Computed values

| Formula | Symmetry | Theory | Computed smallest valence-to-conduction band separation at the same k-point [eV] |
|---|---|---|---|
| Ag₂MgGeTe₄ | No. 121 | HSE06 hybrid DFT | 0.81 |
| ordered Na₀.₅Li₀.₅Ca₂SbO | No. 10 | HSE06 hybrid DFT | 1.68 |